Simulation summary

* pristine (0001) facet of β-phase Si$_3$N$_4$, F atom (bonded to C; one of 3 alike) of intact adsorbed CF4, coverage 0.67 per nm²: r2SCAN ΔSCF on r2SCAN+rVV10 geometries (remark: not checked against measurements; the surface is metastable, as it has a lower form; at best metastable, as a reacted form is lower) initial-state part of the F 1s shift (relative to F bonded to C in gaseous CF4) 1.59 eV